{"formula": "gaseous SiCl3(hfac)", "case": "name: trichloro(hexafluoroacetylacetonato)silane", "xc": "binary-encounter-Bethe (BEB) theory on G0W0 levels//ωB97X-D3(BJ)", "remark": "this method missed its lab check", "maximum of the total ionization cross section σ_ion(E) for electron collisions [Å²]": 29.0}
{"formula": "gaseous ZnCl(OPh)", "case": "name: chloro(phenoxo)zinc", "xc": "binary-encounter-Bethe (BEB) theory on Hartree-Fock orbitals with an ωB97M-V threshold", "remark": "this method missed its lab check", "maximum of the total ionization cross section σ_ion(E) for electron collisions [Å²]": 18.8}
{"formula": "gaseous Ga(CF3)2", "case": "name: bis(trifluoromethyl)gallium", "xc": "binary-encounter-Bethe (BEB) theory on G0W0 levels//ωB97X-D3(BJ)", "remark": "this method missed its lab check", "maximum of the total ionization cross section σ_ion(E) for electron collisions [Å²]": 13.1}
{"formula": "gaseous SiF3(OiPr)", "case": "name: trifluoro(isopropoxy)silane", "xc": "binary-encounter-Bethe (BEB) theory on G0W0 levels//ωB97X-D3(BJ)", "remark": "this method missed its lab check", "maximum of the total ionization cross section σ_ion(E) for electron collisions [Å²]": 15.0}
{"formula": "gaseous SiHClI", "case": "name: chloroiodosilyl radical", "xc": "binary-encounter-Bethe (BEB) theory on Hartree-Fock orbitals with an ωB97M-V threshold", "remark": "this method missed its lab check", "maximum of the total ionization cross section σ_ion(E) for electron collisions [Å²]": 11.7}
{"formula": "gaseous SnEt4", "case": "name: tetraethyltin", "xc": "binary-encounter-Bethe (BEB) theory on Hartree-Fock orbitals with an ωB97M-V threshold", "remark": "this method missed its lab check", "maximum of the total ionization cross section σ_ion(E) for electron collisions [Å²]": 27.1}
{"formula": "gaseous GeI4", "case": "name: germanium tetraiodide", "xc": "binary-encounter-Bethe (BEB) theory on Hartree-Fock orbitals with an ωB97M-V threshold", "remark": "this method missed its lab check", "maximum of the total ionization cross section σ_ion(E) for electron collisions [Å²]": 23.7}
{"formula": "gaseous GeHMeCl", "case": "name: chlorohydrido(methyl)germanium", "xc": "binary-encounter-Bethe (BEB) theory on G0W0 levels//ωB97X-D3(BJ)", "remark": "this method missed its lab check", "maximum of the total ionization cross section σ_ion(E) for electron collisions [Å²]": 10.9}